DFT results

Compound & Space group & Case & Theory & Remark & Result \\
\hline
orthorhombic Hf$_{2}$NZr & Pnna, #52 & - & BEEF-vdW & - & near-Fermi-level density of states (DOS, window half-width ≈ 0.4 eV) 0.641 states/eV per atom \\
orthorhombic Ba$_{2}$P & Cmce, #64 & - & r²SCAN & - & near-Fermi-level density of states (DOS, window half-width ≈ 0.4 eV) 0.521 states/eV per atom \\
triclinic Ca$_{3}$Cu$_{8}$Ga$_{3}$ & P$\bar{1}$, #2 & neutral antisite Cu on the Ga sublattice (CuGa) (4-fold site), 28-atom simulation cell & SCAN+rVV10 & - & near-Fermi-level density of states (DOS, window half-width ≈ 0.4 eV) 0.386 states/eV per atom \\
orthorhombic AgMg$_{2}$Y & Cmcm, #63 & neutral antisite Ag on the Mg sublattice (AgMg), 32-atom simulation cell & LDA & - & near-Fermi-level density of states (DOS, window half-width ≈ 0.4 eV) 0.627 states/eV per atom \\
hexagonal Bi$_{3}$Ca$_{5}$O$_{12}$ & P$\bar{6}$2m, #189 & neutral Ca vacancy (VCa) (7-fold site), 40-atom simulation cell & HSE06 & - & near-Fermi-level density of states (DOS, window half-width ≈ 0.4 eV) 0.000 states/eV per atom \\
B2 AlRh & - & - & r²SCAN+D3(BJ)-ATM & - & near-Fermi-level density of states (DOS, window half-width ≈ 0.4 eV) 0.302 states/eV per atom \\
hexagonal Rh$_{3}$W & P6$_{3}$/mmc, #194 & substitutional Zr on the W site (ZrW), 1 out of 6 & GGA-PBEsol & doubtful: the average over energy may be far from the value at the Fermi level itself, and can even change the other way & near-Fermi-level density of states (DOS, window half-width ≈ 0.4 eV) 0.665 states/eV per atom \\
tetragonal AlCa$_{2}$Ge$_{3}$Pd$_{4}$ & P$\bar{4}$m2, #115 & neutral Pd vacancy (VPd) (site 3 of 3), 30-atom simulation cell & rev-vdW-DF2 & - & near-Fermi-level density of states (DOS, window half-width ≈ 0.4 eV) 0.514 states/eV per atom \\
hexagonal Nb$_{3}$Te$_{4}$ & P6$_{3}$/m, #176 & substitutional Ca on the Nb site (CaNb), 1 out of 12 & rev-vdW-DF2 & - & near-Fermi-level density of states (DOS, window half-width ≈ 0.4 eV) 0.467 states/eV per atom \\
trigonal S$_{7}$SeVW$_{3}$ & P3m1, #156 & - & r²SCAN+D3(BJ) & - & near-Fermi-level density of states (DOS, window half-width ≈ 0.4 eV) 0.119 states/eV per atom; spin polarization ratio near the Fermi energy -44.23 %; maximum spin magnetic moment on a single atom 0.928 μ_B \\
cubic InTe & Fm$\bar{3}$m, #225 & - & r²SCAN & - & near-Fermi-level density of states (DOS, window half-width ≈ 0.4 eV) 0.433 states/eV per atom \\
trigonal AgInSr & P31m, #157 & substitutional Li on the Ag site (LiAg) (next to 3 In and 6 Sr), 1 out of 9 & HSE06 & - & near-Fermi-level density of states (DOS, window half-width ≈ 0.4 eV) 0.503 states/eV per atom \\
orthorhombic Bi$_{4}$SbY$_{5}$ & Immm, #71 & neutral Bi vacancy (VBi) (site 2 of 2), 30-atom simulation cell & GGA-PBEsol & - & near-Fermi-level density of states (DOS, window half-width ≈ 0.4 eV) 0.273 states/eV per atom \\
hexagonal C$_{2}$PSbTi$_{4}$ & P$\bar{6}$m2, #187 & - & optB86b-vdW & - & near-Fermi-level density of states (DOS, window half-width ≈ 0.4 eV) 0.518 states/eV per atom \\
rhombohedral C$_{2}$Hf$_{3}$N$_{3}$Ti$_{2}$ & R$\bar{3}$m, #166 & neutral N vacancy (VN) (next to 6 Hf), 40-atom simulation cell & r²SCAN & - & near-Fermi-level density of states (DOS, window half-width ≈ 0.4 eV) 0.294 states/eV per atom \\
NaSr2Ta3O9 & P-3m1 & neutral Ta vacancy (site 2 of 2), 30-atom cell & HSE06 & - & near-Fermi-level density of states (DOS, window half-width ≈ 0.4 eV) 0.224 states/eV per atom \\
tetragonal AsSe$_{3}$Y$_{4}$ & I4/mmm, #139 & substitutional S on the Se site (SSe) (site 1 of 2), 1 out of 12 & r²SCAN & - & near-Fermi-level density of states (DOS, window half-width ≈ 0.4 eV) 0.407 states/eV per atom \\
Ta4Nb3VC8 & P2/m & neutral Ta vacancy (site 1 of 3), 32-atom cell & r²SCAN & - & near-Fermi-level density of states (DOS, window half-width ≈ 0.4 eV) 0.355 states/eV per atom \\
tetragonal AuBaGeIn$_{2}$ & I4mm, #107 & substitutional Cd on the In site (CdIn), 1 out of 10 & r²SCAN+D3(BJ)-ATM+SOC & - & near-Fermi-level density of states (DOS, window half-width ≈ 0.4 eV) 0.334 states/eV per atom \\
tetragonal Ca$_{4}$InSb & P4/mmm, #123 & neutral In vacancy (VIn), 24-atom simulation cell & HSE06 & - & near-Fermi-level density of states (DOS, window half-width ≈ 0.4 eV) 0.395 states/eV per atom \\
rock-salt CNb & Fm$\bar{3}$m, #225 & - & LAK & - & near-Fermi-level density of states (DOS, window half-width ≈ 0.4 eV) 0.368 states/eV per atom \\
Ir2RhAl3 & P4/mmm & neutral Rh vacancy, 24-atom cell & r²SCAN & - & near-Fermi-level density of states (DOS, window half-width ≈ 0.4 eV) 0.226 states/eV per atom \\
hexagonal AgSiSr & P6$_{3}$/mmc, #194 & substitutional Ba on the Sr site (BaSr), 1 out of 8 & MS-PBEl & - & near-Fermi-level density of states (DOS, window half-width ≈ 0.4 eV) 0.625 states/eV per atom \\
A15 IrTi$_{3}$ & Pm$\bar{3}$n, #223 & - & LDA & - & near-Fermi-level density of states (DOS, window half-width ≈ 0.4 eV) 1.363 states/eV per atom \\